Simulation summary

We ran HSE06+D3(BJ) on 1T-TaTe2 [P-3m1] (remark: without LO-TO splitting) and found that its highest optical phonon frequency at Γ is 236 cm^-1.

We ran PBEsol on Al$_4$NP$_2$As [Pmm2] (+1% uniaxial strain along [001]) (remark: without LO-TO splitting) and found that its highest optical phonon frequency at Γ is 516 cm^-1.

When Heusler MgNi$_2$In is calculated with r2SCAN (remark: without LO-TO splitting), the highest optical phonon frequency at Γ is 288 cm^-1.

We ran MACE-MPA-0 (machine-learned potential) on LaNiCuGa [R3m] (+1.5% uniaxial strain along [1-100]) (remark: without LO-TO splitting) and found that its highest optical phonon frequency at Γ is 201 cm^-1.

We ran PET-MAD-S 1.6 (machine-learned potential) on the Ru-Pt-Rh-Al compound RuPt$_2$RhAl$_2$ [P$\bar{4}$m2] (remark: without LO-TO splitting) and found that its highest optical phonon frequency at Γ is 377 cm^-1.

When the Ba-Mg-Cu compound BaMgCu$_2$ [R$\bar{3}$m] (on the lattice of BaMgAu2) is calculated with MACE-MPA-0 (machine-learned potential) (remark: without LO-TO splitting), the highest optical phonon frequency at Γ is 214 cm^-1.

We ran LDA+SOC on KTlGeCl$_6$ [F$\bar{4}$3m] (on the lattice of CsKGeCl6) (remark: without LO-TO splitting) and found that its highest optical phonon frequency at Γ is 305 cm^-1.

When Zn6In2N [Fm-3m] is calculated with PBEsol (remark: without LO-TO splitting), the highest optical phonon frequency at Γ is 233 cm^-1.

We ran PBEsol on the potassium silver copper oxide KAg$_2$CuO$_2$ [I4/mmm] (remark: without LO-TO splitting) and found that its highest optical phonon frequency at Γ is 607 cm^-1.

We ran PET-MAD-S 1.6 (machine-learned potential) on Ag2CuAl4 [P4/mmm] (remark: without LO-TO splitting) and found that its highest optical phonon frequency at Γ is 290 cm^-1.

We ran HSE06 on CdZn$_3$S$_3$Te [P3m1] (remark: without LO-TO splitting) and found that its highest optical phonon frequency at Γ is 332 cm^-1.

We ran HSE06 on AlGa3S2Se4 [Cm] (remark: without LO-TO splitting) and found that its highest optical phonon frequency at Γ is 481 cm^-1.